DFT results

Q: What does r²SCAN on r²SCAN+rVV10 geometries give for a free-standing (001) film of 6 cation layers cut from monoclinic (P21/c) HfO2 (2×1 cell, bare, doped with 1 Nb for Hf and 1 N for O per 53 Å² cell, dopants in the outermost cation layer) (remark: the same calculation in r2SCAN+rVV10 missed its lab check)?
A: The segregation energy relative to the film centre, negative if favourable is -0.751 eV per Nb.

Q: What does r²SCAN give for Mg_Ti at the unstable stacking fault along the 1/3[-12-10] slip path on (10-10) in Ti (P63/mmc, No. 194) (remark: not checked against measurements; this method probably overstates the magnetism)?
A: The E_seg at the site nearest the fault plane, negative for binding is -0.098 eV and the E_seg at the most stable site near the fault, negative for binding is -0.103 eV.

Q: What does r²SCAN give for a Ga atom (bonded to 4 O; 3.49 Å from the defect) at an O vacancy (charge +2; the missing O was bonded to 1 In and 2 Ga; nearest metals Ga at 1.9 Å, Ga at 2.1 Å, In at 2.1 Å, In at 3.3 Å and Ga at 3.5 Å) in amorphous multicomponent oxide with In, Ga and Zn cations in a mole ratio of 3:2:1 (remark: such values missed their lab check; a learned potential made the glass; includes a lasting rearrangement of the glass)?
A: The gallium-71 quadrupolar coupling C_Q is -29.5 MHz and the quadrupolar asymmetry parameter η_Q is 0.52.

Task: estimate the r²SCAN+rVV10 result for a 4-atom Sn cluster on α-cristobalite SiO2(101) with 2.4 OSiMe3 and 2.4 OH per nm² (lowest form found, unreacted with the surface) (remark: this method missed its lab check; an atom lies within the surface; may include a change of the surface itself; includes the cost of raising sunken adatoms to the surface).
Answer: energy gain per atom on clustering of isolated adatoms (positive if clustering is favorable) 1.72 eV and detachment energy of one atom to an isolated adatom 2.96 eV

Task: estimate the ωB97M-V/SMD//B3LYP-D4 result for H2SO4-mediated Ti–O bond scission in the TiO2 model cluster Ti(OH)3-OTi(OH)3 in water (via initial addition of the incoming ligand to the metal, 1 M etchant as a preformed complex, 3 added explicit waters) (remark: this method missed its lab check; no saddle was found, so a constrained structure stands in for it; includes the metal's uptake of water; the metal may hold too few waters; forms with a further bridge, which can be much lower, were left out).
Answer: ΔE_elec of TS1 (Ti-O formation) vs. separated reactants -124.3 kJ/mol

Q: What does rev-vdW-DF2 on r²SCAN+rVV10 geometries give for the reaction Si-O + CH3OH → Si-OCH3 + H-O of one molecule with one Si-O bond in amorphous SiO2 (OH/Si = 1/6, modeled as Si36O75H6) (one site chosen for a low-lying TS, d(Si–O) = 1.63 Å, ∠Si–O–Si = 136°, 4 O on the attacked Si, 2 Si on the leaving O) (remark: barely checked against measurements; the glass is a bond-switching model; other bonds change too; probably about 0.2 eV too low, to judge by coupled cluster on molecules)?
A: The energy barrier relative to the most stable pre-reaction complex at the bond is 0.63 eV.

Q: What does rev-vdW-DF2//r²SCAN+rVV10 give for CH4/Si(111):F, with each top-layer Si bonded to a single F (adsorbed without dissociation, 0.87/nm²) (remark: not checked against measurements; an idealized termination)?
A: The binding energy to the surface (negative if bound) is -0.08 eV.

Task: estimate the PBEsol on r²SCAN+rVV10 geometries result for the Pt(111)/w-Al0.67Sc0.33N(0001)/Pt(111) capacitor in short circuit (8 cation planes thick, ordered alloy with zigzag chains of the rarer cation, fcc Pt strained to fit the film, abrupt single-domain model, polarized from bottom to top, with one added N atom in the bottom electrode, one per 55 Å², neutral cell) (remark: not checked against measurements).
Answer: incorporation energy of the added N relative to N2 at 0 K, uncorrected 0.90 eV

Task: estimate the HSE06 result for the Ca_Al-V_N associate in wurtzite AlN (charge +1, spin 1/2, about Cs symmetry, nucleus: Al with 4 N at 1.85 to 1.91 Å, 2.94 Å from the atom with the most spin, mean of 2 alike) (remark: the isotropic part lacks core polarization).
Answer: aluminum-27 A-tensor principal value closest to zero 8.64 MHz, intermediate-magnitude principal value of the ²⁷Al hyperfine tensor 8.73 MHz and aluminum-27 A-tensor principal value with the largest magnitude 11.0 MHz

Task: estimate the r²SCAN result for a regular Hf-O bond near the interface of the (100) face of orthorhombic HfO2 on amorphous SiO2 (0.6 Å into the orthorhombic HfO2 from interface 1, total charge 0, reaction: Hf-O + H2O → Hf-OH + H-O) (remark: one path at one site in one model; not checked against measurements).
Answer: ΔE_rxn 0.27 eV

Q: What does LAK with a full core hole on r²SCAN geometries give for an O atom (neighbours Ga at 1.82 Å (which has 4 O), Ga at 1.89 Å (5 O), In at 2.14 Å (6 O)) in non-crystalline In-Ga oxide of metal composition In:Ga = 1:5 (melt-quench model no. 6, without defects, 1 eV smearing, energy calibration from the experimental ZnO peak position) (remark: not checked against measurements; a learned potential made the glass)?
A: The O K-edge absorption intensity at the top of peak 1 of 3 (as a cross section) is 1.10 Mb, the O K-edge XANES peak height (absolute cross section, 2nd of 3 peaks) is 0.80 Mb and the O K-edge absorption cross section at the 3rd of 3 peaks is 0.93 Mb.

Task: estimate the r²SCAN+rVV10 on rev-vdW-DF2 geometries result for an ordered monolayer of the amine C4H11N (R-NH2 → RNH2*, R = butyl) on β-Ga2O3, clean (010) surface (1.46 × 10¹⁴ molecules/cm², 1 per cell) (remark: not checked against measurements; the uncoated surface has a lower, rebuilt form).
Answer: ΔE_rxn per molecule (vs uncoated surface + gas, negative if favourable) -2.41 eV

Task: estimate the r²SCAN ΔSCF on HSE06 geometries result for an Al atom (bonded to 4 N at 1.85 to 2.13 Å; 2.0 Å from the defect's centre; 3.3 Å into the Al0.25Ga0.75N from the interface at the Ga face (0001) of GaN) at interstitial H (charge +1; 5.3 Å into the Al0.25Ga0.75N from the interface at the Ga face (0001) of GaN) in a stack of pseudomorphic Al0.25Ga0.75N layer on a GaN(0001) substrate (remark: atoms' shifts narrowly missed their lab check; one small model of the interface; the alloy is an ordered stand-in; the frozen core made Al's shifts 12% off in test molecules).
Answer: defect-induced shift in the Al 2p binding energy of the same atom 0.93 eV

Q: What does ωB97M-V/SMD//B3LYP-D4 give for the intermediate in the aqueous cleavage of the In-N bond of InCl2(H2O)-NHIn(OH)2(H2O) (a cluster model of InN) by H2O2 (keeping its O-O bond) (3 further explicit waters, etchant at 1 mol/L, a path on which the metal first binds the new group; at this point: with the bond whole and a new group other than water on the metal)?
A: The Wiberg index of the scissile In–N bond to the leaving group is 0.43, the IAO net charge q(In) of the central atom is 1.28 e and the IAO-derived partial atomic charge on the N being displaced is -1.00 e.

Q: What does r²SCAN give for P at the coincidence interface of Ru(0001) with TiN(001) (substituting on the most compressed Ru site, one solute atom per 1.01 nm², matched at 16:11 surface cells, rotated by 4.3°, TiN strained by 3.1% and -0.2%) (remark: not checked against measurements; an idealized interface, with no sites tried inside the TiN)?
A: The solute binding energy relative to a substitutional site in bulk Ru, negative if bound is -0.91 eV.

Q: What does r²SCAN give for oxygen vacancy near the HfO2/GaAs(110) interface (0.8 Å into the amorphous HfO2 from interface 1, the upper (110) face of GaAs against HfO2, at a site bonded to 1 Ga + 2 Hf) (remark: one site in one model; shallow levels aren't counted)?
A: The stable charge state at the VBM of GaAs is 0.00 e and the stable charge q at the GaAs conduction-band edge Fermi level position is -2 e.

Task: estimate the rev-vdW-DF2 result for the band of the antisymmetric Hf-O stretch of O bonded to two Hf (mixed with the antisymmetric Hf-O stretch of O bonded to three Hf; one mode per cell) at the reacting site after the step O-H* + O-Hf(OH)3* → (O)2Hf(OH)2* + H2O (earlier: HfCl4 binds at O-H and loses Cl as HCl, then H2O replaces the grafted group's Cl with OH, releasing HCl (three times)) on hydroxylated monoclinic HfO2(-111), with 2.3 terminal OH and 2.3 bridging OH per nm² (1.3 nm² cell) (remark: not checked against measurements; the product may have lower forms; less sure, as it couples to atoms that were held).
Answer: I_IR per cell (E ⊥ surface) 0.0 km/mol

Task: estimate the rev-vdW-DF2 result for the surface step chd* → cyclo[CH2CHCHCHCHCH]* + H* on the Ru(0001) surface carrying 2.0 preadsorbed CH2CHCHCH2 per nm² (1.02 nm² cell, chd: 1,3-cyclohexadiene) (remark: this method missed its lab check on clean surfaces' barriers; the barrier may be too high, as the path starts above the reactants' lowest state; any barrier to entering the layer is left out).
Answer: saddle-point energy with respect to the gaseous reactant -1.61 eV

Q: What does rev-vdW-DF2 give for Al(dmap)Cl2 adsorbed on Al/Cu-terminated θ-CuAl2(101) (dmap: 1-dimethylamino-2-propoxide)?
A: The shortest interfacial Al–Cu bond, adsorbate Al to surface Cu is 2.41 Å, the minimum Al(ads)-Al(surf) bond distance is 2.96 Å, the shortest interfacial O–Al bond, adsorbate O to surface Al is 1.84 Å, the shortest interfacial Cl–Al bond, adsorbate Cl to surface Al is 2.29 Å, the largest C-C bond length inside the adsorbate is 1.53 Å and the adsorbate Al–O bond length is 1.92 Å.

Q: What does LAK on r²SCAN geometries give for a Zn atom (bonded to 5 O; to 4 O without the defect; 2.77 Å from the defect) at interstitial H (charge -1; as a hydroxyl; nearest metals Zn at 2.4 Å, Zn at 2.5 Å, Zn at 2.6 Å, Zn at 2.8 Å and In at 3.3 Å) in non-crystalline In-Zn oxide of metal composition In:Zn = 1:1 (remark: such values missed their lab check; a learned potential made the glass; it may ionize in a larger cell; metals trap two of the electrons, and in HSE06 such forms are almost never as stable as charge +1)?
A: The C_Q(⁶⁷Zn) is -23.7 MHz.

Task: estimate the r²SCAN result for an O vacancy with 2 N in place of 2 O beside it near the interface of amorphous La2O3 on amorphous SiO2 (0.5 Å into the amorphous La2O3 from interface 1) (remark: one site in one model; a metastable level in HSE06; involves a charge at which the stack's own anions bond to each other; the same calculation in HSE06 missed its lab check).
Answer: +2/+1 CTL referenced to the VBM of amorphous La2O3 0.83 eV

Q: What does r²SCAN give for an O atom (bonded to 3 Ga and 1 Zn; 2.60 Å from the defect) at interstitial H (charge -1; as H on metal; nearest metals Ga at 1.6 Å, Zn at 1.8 Å, Ga at 2.8 Å, Ga at 2.9 Å and In at 3.1 Å) in amorphous multicomponent oxide with In, Ga and Zn cations in a mole ratio of 1:4:1 (remark: not checked against measurements; a learned potential made the glass; usually not the lowest form at this charge; includes a lasting rearrangement of the glass; without the cell's charged background, about 0.2 eV higher per unit of positive charge; with the core hole its sign may differ)?
A: The O 1s binding energy shift in the initial-state approximation, relative to the O mean in the pristine film is -0.16 eV and the initial-state oxygen 1s core-electron binding energy minus that of the same atom without the defect is -0.03 eV.

Q: What does DD-r²SCAN give for the Y_Al-Zn_Al associate in alpha-Al2O3 (R-3c, No. 167) (global-minimum configuration found for each charge state) (remark: its two charges lie on unlike sites or axes; not checked against measurements)?
A: The (0/−) acceptor level above the valence band is 2.30 eV, the ∂(ε(0/-1) − E_VBM)/∂P is 8 meV/GPa and the pressure coefficient of the (0/-1) transition level relative to the conduction band, as depth below the CBM is 42 meV/GPa.

Q: What does r²SCAN on HSE06 geometries give for the Ga_As-Ga_As associate in zincblende GaAs (F-43m, No. 216) (net charge 0, S = 1 spin state, roughly Cs-symmetric) (remark: the ground state is unsure)?
A: The summed spin population Σρ(As) is 0.79 electrons and the summed spin population Σρ(Ga) is 1.21 electrons.